Calculated properties

Formula & Space group & System & Functional & Remark & Result \\
\hline
SiC & F-43m & Sn substituting for Si at the Si core of a 90° Shockley partial, Burgers vector 1/6⟨112⟩, line along ⟨110⟩, glide plane (111), core structure: glide set, with the double-period reconstruction, one defect per 12.3 Å of line & HSE06 on r2SCAN geometries & the same calculation in r2SCAN missed its lab check in Si & binding energy to the dislocation in charge state 0 (positive = attractive) 0.92 eV \\
AlAs & F-43m & interstitial Cu at the As core of the perfect 60° dislocation, Burgers vector 1/2⟨110⟩, line along ⟨110⟩, glide plane (111), core structure: glide set, with a 5/7 ring and a single period, one defect per 16.1 Å of line & DFT (r2SCAN) & this method missed its lab check in Si; includes the potential of a charged line, which depends on the cell & binding energy to the dislocation (positive = attractive) at a Fermi level 0.41 eV above the VBM 1.26 eV; binding energy to the dislocation (positive = attractive) at a Fermi level 1.35 eV above the VBM 1.31 eV \\
Si & Fd-3m & interstitial Ta at the Frank partial of vacancy type, Burgers vector 1/3⟨111⟩, line along ⟨110⟩, fault plane (111), core structure: 5/7 ring, with every atom fourfold, one defect per 15.4 Å of line & dielectric-dependent r2SCAN hybrid on r2SCAN geometries & the same calculation in r2SCAN missed its lab check & binding energy to the dislocation in charge state 0 (positive = attractive) 1.68 eV \\
ZnO & P63mc & Al on Zn's site at the threading edge (a-type) dislocation, Burgers vector 1/3⟨11-20⟩, line along [0001], glide plane (1-100), core structure: 8 ring, one defect per 10.4 Å of line & DFT (r2SCAN) & this method missed its lab check in Si & binding energy to the dislocation in charge state +1 (positive = attractive) 0.38 eV \\
GaP & F-43m & Ga vacancy at the Ga-core 30° Shockley partial, Burgers vector 1/6⟨112⟩, line along ⟨110⟩, glide plane (111), core structure: glide set, with its core atoms paired along the line, one defect per 15.4 Å of line & DFT (r2SCAN) & this method missed its lab check in Si; includes the potential of a charged line, which depends on the cell & binding energy to the dislocation (positive = attractive) at a Fermi level 0.42 eV above the VBM 1.86 eV; binding energy to the dislocation (positive = attractive) at a Fermi level 1.47 eV above the VBM 0.68 eV \\
InP & F-43m & Mg on In's site at the P core of the 90° Shockley partial, Burgers vector 1/6⟨112⟩, line along ⟨110⟩, glide plane (111), core structure: glide set, with the double-period reconstruction, one defect per 16.7 Å of line & HSE06 on r2SCAN geometries & the same calculation in r2SCAN missed its lab check in Si; includes the potential of a charged line, which depends on the cell & binding energy to the dislocation (positive = attractive) at a Fermi level 0.55 eV above the VBM 0.61 eV; binding energy to the dislocation (positive = attractive) at a Fermi level 1.35 eV above the VBM 0.61 eV \\
GaAs & F-43m & Ge on Ga's site at the As core of the perfect 60° dislocation, Burgers vector 1/2⟨110⟩, line along ⟨110⟩, glide plane (111), core structure: glide set, with a 5/7 ring and a single period, one defect per 16.0 Å of line & dielectric-dependent r2SCAN hybrid on r2SCAN geometries & the same calculation in r2SCAN missed its lab check in Si; includes the potential of a charged line, which depends on the cell & binding energy to the dislocation in charge state +1 (positive = attractive) 0.45 eV \\